* Cu2O(100) model of the Cu native oxide, with 5.6 bridging OH sites per nm², reaction O-H* + MoOF4 → O-MoOF3* + HF, supercell area 1.43 nm², p_gas = 10 Pa: transition-state theory on optB88-vdW//r2SCAN+rVV10 (remark: r2SCAN+rVV10 missed its lab check on sticking probabilities; a lower path may exist) base-10 logarithm of the reverse rate coefficient in s⁻¹ at 250 °C 9.1, log10 of the reaction probability at 250 °C 0.0
* bixbyite In2O3 (Ia-3), N on O's site, charge 0, spin 1/2, about C1 symmetry, nucleus: O with 4 In at 2.11 to 2.27 Å, 2.88 Å from the atom with the most spin: hybrid DFT (HSE06) (remark: the sign means little, as η is near 1) ¹⁷O quadrupole coupling constant -2.31 MHz, quadrupolar asymmetry parameter ηQ 0.98
* monoclinic HfO2 (P21/c), Ir_i defect, total magnetization (μB): 1 for q = +2, 0 for q = +1: HISS (remark: the host also self-traps holes; such barriers missed their lab check, and real ones can be far lower) Marcus-theory energy barrier to hole capture, initial charge +1 1.00 eV
* a vacancy of Zr in amorphous Zr41Si11N48, mean over sites: PBEsol on r2SCAN geometries (remark: not checked against measurements; a learned potential made the glass; sites were chosen for an easy hop of the host's atom) formation energy referenced to bulk Zr 3.79 eV
* Ta(HI)(NH)I* → Ta(NH)I* + HI* on the N-terminated ε-TaN(10-11) surface: rev-vdW-DF2 length of the breaking Ta-I bond in the transition state 3.33 angstrom, rigid-slab imaginary frequency at the first-order saddle point, given as a positive number 33 cm-1, net charge on the adsorbate at the saddle point (Bader partitioning) -0.53 e, ZPE difference between transition state and initial state 0.00 eV
* splitting of chemisorbed CH3C(CH3)N into adsorbed CH3C(CH2)N and a hydrogen adatom on Si-terminated TaSi2(10-12): optB88-vdW//rev-vdW-DF2 (remark: not checked against measurements; the surface itself rearranges) reaction energy for separately adsorbed reactants and products -0.02 eV
* gas-phase dissociation Hf(OEt)3 → Hf(OEt)2 + OEt: r2SCAN-D4//ωB97X-D3(BJ) (remark: not checked against measurements; a structure keeps a stray imaginary mode) ΔE_diss(0 K) 5.14 eV
* tellurium-doped silicon (Fd-3m) with a substitutional dopant concentration of 7.7×10²⁰ cm⁻³ (1.56 at.%), periodic charge-neutral doping, pristine r2SCAN lattice constants: DFT (r2SCAN) mean linear eigenstrain of the cell 0.260 %, dopant-induced linear strain normalized to dopant density 3.36 Å^3
* layered hexagonal (held flat) AlN with Gd on 16.7% of the cation sites, clamped to the wurtzite phase's (0001) plane at +1% biaxial strain, one quasi-random Al40Gd8N48 cell: r2SCAN+rVV10 (remark: not checked against measurements) relative energy with respect to the wurtzite film 368.8 meV per formula unit
* amorphous SiO2 with 4.1 OH/nm², tetraisopropoxohafnium adsorbed, 1.45 nm² surface unit cell: HSE06-D3(BJ)//r2SCAN+rVV10 (remark: not checked against measurements; one patch of a glass that a learned potential made; the slab has a lower form) molecular ΔE_ads (negative for binding) -1.70 eV
* β-Si3N4 (0001) facet functionalized with NH2 at 6.0/nm² and NH at 6.0/nm², O atom (bonded to C and Al; accepting 2 H bonds from N) of intact adsorbed AlMe2(OiPr), 0.67 nm⁻² coverage: HSE06 ΔSCF on r2SCAN+rVV10 geometries (remark: not checked against measurements) O 1s XPS chemical shift vs. the O atom bonded to C and Al in gas-phase dimethylaluminium isopropoxide (DMAI) -2.18 eV
* amorphous multicomponent oxide with In, Ga and Zn cations in a mole ratio of 1:3:2, In atom (bonded to 5 O; 2.78 Å from the defect) at interstitial H (charge -1; as a hydroxyl; nearest metals Zn at 2.2 Å, Ga at 2.5 Å, Ga at 2.7 Å, In at 2.8 Å and Ga at 3.0 Å): HSE06 on r2SCAN geometries (remark: such values missed their lab check, which had only other elements; a learned potential made the glass; it may ionize in a larger cell; metals trap two of the electrons, and in HSE06 such forms are almost never as stable as charge +1; includes a lasting rearrangement of the glass) C_Q(¹¹⁵In) 206 MHz
* gas-phase dissociative ionization e⁻ + Mo(C2Me2)(CO)4 → Mo(C2Me2)(CO)3⁺ + CO + 2 e⁻, C2Me2: 2-butyne: B2GP-PLYP-D3(BJ)//ωB97X-D3(BJ) (remark: not checked against measurements) thermochemical onset at 0 K 9.02 eV
* intermediate in the aqueous cleavage of the Si-Br bond of SiH(SiH3)2-Br (a cluster model of silicon after a halogen's etch) by water (helped by HF), 3 further explicit waters, etchant at 1 mol/L, associative path; at this point: adduct: ωB97M-V/SMD//B3LYP-D4 WBI(Si–Br_leaving) 0.34, partial charge on the central Si from IAO population analysis 0.51 e, partial charge on the leaving bromine from intrinsic atomic orbital analysis -0.67 e, Wiberg bond order of the new Si–O bond 0.44
* half-Heusler LiInSn (F-43m), r2SCAN structure: DFT-PBEsol ⟨vF⟩ 7.92 ×10⁵ m/s
* reactant complex of the gas-phase protolysis CuCl + HN(CH3)2 → Cu(N(CH3)2) + HCl, singlet spin state: r2SCAN-D4//ωB97X-D3(BJ) (remark: not checked against measurements) 298 K enthalpy referenced to the isolated reactants -192.7 kJ/mol
* hydroxylated m-ZrO2(-111), OH_br density = 4.5 nm⁻² (br = bridging), reaction O-H* + SiCl4 → O-SiCl3* + HCl (first ligand exchange), surface cell area 1.33 nm²: RPBE//r2SCAN+rVV10 (remark: not checked against measurements) adsorption energy before reaction (negative if bound) 0.02 eV, net reaction energy including product desorption, from separated reactants to separated products -0.25 eV, reaction energy for the lowest-energy site found, between separated reactants and separated products -0.33 eV
* AlRu (Pm-3m), Mn_Ru at the (110) APB, 1/2[1-11] translation, with the structure then moved off ideal parallel to the fault plane: DFT (r2SCAN) (remark: not checked against measurements) segregation energy at the site closest to the fault plane (negative = bound) 0.284 eV, ΔE_seg (most favorable site near the fault, negative = segregation favored) -0.053 eV
* CHOH on the Si/Ti-terminated (0001) surface of Ti5Si3: RPBE//rev-vdW-DF2 (remark: the same calculation in rev-vdW-DF2 missed its lab check; its magnetic state may differ from rev-vdW-DF2's; the program warned about an electronic state) energy of formation from CH4(g), H2O(g) and H2(g) 1.19 eV
* AlCu3 (Pmmn), r²SCAN geometry, a < c < b setting: LAK ballistic conductance per unit area across the (111) plane 0.970 ×10¹⁵ S/m²
* HfBr4 on TiN(111) covered by a full layer of O at the positions the next N atoms would take, molecularly adsorbed at 1.08 per nm²: vdW-DF2 (remark: not checked against measurements; an idealized termination) binding energy to the surface (negative if bound) -0.48 eV
* bimolecular gas-phase addition step NH3 + OsO4 → OsO3(NH2)(OH): transition-state theory with Eckart tunneling on CCSD(T)//ωB97X-D3(BJ) (remark: not checked against measurements; may be far slower at low pressure; its basis overbinds saddles with such heavy atoms, so the barrier is probably too low) log₁₀[k∞(100 °C)/(cm³ molec⁻¹ s⁻¹)] -29.9, log₁₀[k∞(200 °C)/(cm³ molec⁻¹ s⁻¹)] -26.4, log₁₀[k∞(300 °C)/(cm³ molec⁻¹ s⁻¹)] -24.0, log₁₀[k∞(400 °C)/(cm³ molec⁻¹ s⁻¹)] -22.3
* appearance of O⁺ from gaseous ReO3Br under electron impact (co-products: ReO2Br + 2 e⁻): r2SCAN-D4//ωB97X-D3(BJ) (remark: not checked against measurements) thermochemical onset at 0 K 20.11 eV
* unimolecular decomposition WO(OH)2⁻ → O + W(OH)2⁻ in vacuum: ωB97M-V//ωB97X-D3(BJ) (remark: not checked against measurements) D(0 K) 7.83 eV